| Compound | Symmetry | Case | Theory | Result |
|---|---|---|---|---|
| GaAl2BP4 | P3m1 | +0.5% biaxial strain in the (0001) plane | GGA-PBEsol | lattice constant a 3.698 Å; lattice constant c 12.31 Å; density 2.942 g/cm³; mean distance to the nearest neighbour 2.217 Å; shortest distance from P to its first shell of neighbours 1.981 Å; longest distance from P to its first shell of neighbours 2.381 Å |
| monoclinic Ca2 Mn1 N2 | C2/m | - | HSE | net moment 0.00 μB per atom |
| cubic Si1 V6 W1 | Pm-3 | - | GGA-PBEsol | energy of formation -0.24 eV per atom |
| triclinic B2 O3 Pb1 S3 Zr1 | P1 | - | r²SCAN | mean distance from S to its nearest neighbour 1.847 Å |